First-principles data

HSE06 on r2SCAN+rVV10 geometries gives antipolar orthorhombic (Pbca) HfO2 with Mg on 3.12% of the cation sites and compensating vacancies on 1.56% of the O sites (clamped to the polar phase's (001) plane at +2% biaxial strain, in its own lowest orientation, one quasi-random Hf31MgO63 cell) (remark: not checked against measurements) a highest filled level relative to the polar Pca21 film's (aligned at the anions) of -0.06 eV and a lowest empty level relative to the polar Pca21 film's (aligned at the anions) of 0.14 eV.
HSE06 on r2SCAN+rVV10 geometries gives the tetragonal polymorph of ZrO2 (P42/nmc) with 6.25% of its cation sites taken by Al and 6.25% by Ta (coherent with the (001) plane of the polar phase at -2% biaxial strain, in its own most stable orientation, one SQS supercell (Zr28Al2Ta2O64)) (remark: not checked against measurements) a highest filled level relative to the polar Pca21 film's (aligned at the anions) of -0.08 eV and a lowest empty level relative to the polar Pca21 film's (aligned at the anions) of 0.02 eV.
HSE06 on r2SCAN+rVV10 geometries predicts that monoclinic ZrO2, space group P21/c, doped with lanthanum (6.25% of cation sites) and containing 1.56% compensating oxygen vacancies (coherent with the (001) plane of the polar phase at -1% biaxial strain, in its own most stable orientation, one SQS supercell (Zr30La2O63)) (remark: not checked against measurements) has a highest filled level relative to the polar Pca21 film's (aligned at the anions) of -0.06 eV and a lowest empty level relative to the polar Pca21 film's (aligned at the anions) of 0.04 eV.
HSE06 on r2SCAN+rVV10 geometries gives P42/nmc tetragonal HfO2, Y on 12.5% of cation sites, compensating O vacancies on 3.12% of O sites (coherent with the (001) plane of the polar phase at 0% biaxial strain, in its own most stable orientation, one SQS supercell (Hf28Y4O62)) (remark: not checked against measurements; the tetragonal cell is distorted, and is tetragonal only on average) a highest filled level relative to the polar Pca21 film's (aligned at the anions) of -0.01 eV and a lowest empty level relative to the polar Pca21 film's (aligned at the anions) of 0.51 eV.
HSE06 on r2SCAN+rVV10 geometries gives gallium-doped ZrO2 in the polar Pca2_1 phase, Ga on 12.5% of cation sites with compensating V_O on 3.12% of O sites (coherent with the (111) plane of the polar phase at 0% biaxial strain, in its own most stable orientation, one SQS supercell (Zr28Ga4O62)) (remark: not checked against measurements; the polar phase is strongly distorted; the best-oriented polar phase is strongly distorted) a highest filled level relative to the polar Pca21 film's (aligned at the anions) of 0.00 eV and a lowest empty level relative to the polar Pca21 film's (aligned at the anions) of 0.00 eV.
HSE06 on r2SCAN+rVV10 geometries gives monoclinic ZrO2, space group P21/c, doped with lanthanum (12.5% of cation sites) and containing 3.12% compensating oxygen vacancies (coherent with the (001) plane of the polar phase at 0% biaxial strain, in its own most stable orientation, one SQS supercell (Zr28La4O62)) (remark: not checked against measurements; the polar phase is strongly distorted) a highest filled level relative to the polar Pca21 film's (aligned at the anions) of -0.11 eV and a lowest empty level relative to the polar Pca21 film's (aligned at the anions) of -0.14 eV.
HSE06 on r2SCAN+rVV10 geometries gives P42/nmc tetragonal Hf0.5Zr0.5O2, Sr on 3.12% of cation sites, compensating O vacancies on 1.56% of O sites (coherent with the (111) plane of the polar phase at 0% biaxial strain, in its own most stable orientation, one SQS supercell (Zr16Hf15SrO63)) (remark: not checked against measurements) a highest filled level relative to the polar Pca21 film's (aligned at the anions) of -0.02 eV and a lowest empty level relative to the polar Pca21 film's (aligned at the anions) of 0.52 eV.
HSE06 on r2SCAN+rVV10 geometries predicts that monoclinic HfO2, space group P21/c, doped with calcium (6.25% of cation sites) and containing 3.12% compensating oxygen vacancies (coherent with the (001) plane of the polar phase at -2% biaxial strain, in its own most stable orientation, one SQS supercell (Hf30Ca2O62)) (remark: not checked against measurements) has a highest filled level relative to the polar Pca21 film's (aligned at the anions) of -0.01 eV and a lowest empty level relative to the polar Pca21 film's (aligned at the anions) of -0.08 eV.
HSE06 on r2SCAN+rVV10 geometries gives gadolinium-doped HfO2 in the polar Pca2_1 phase, Gd on 12.5% of cation sites with compensating V_O on 3.12% of O sites (coherent with the (111) plane of the polar phase at 0% biaxial strain, in its own most stable orientation, one SQS supercell (Hf28Gd4O62)) (remark: not checked against measurements; 4f levels left out) a highest filled level relative to the polar Pca21 film's (aligned at the anions) of 0.00 eV and a lowest empty level relative to the polar Pca21 film's (aligned at the anions) of 0.00 eV.
HSE06 on r2SCAN+rVV10 geometries predicts that monoclinic HfO2, space group P21/c, doped with indium (6.25% of cation sites) and containing 1.56% compensating oxygen vacancies (coherent with the (001) plane of the polar phase at -2% biaxial strain, in its own most stable orientation, one SQS supercell (Hf30In2O63)) (remark: not checked against measurements) has a highest filled level relative to the polar Pca21 film's (aligned at the anions) of -0.11 eV and a lowest empty level relative to the polar Pca21 film's (aligned at the anions) of -0.18 eV.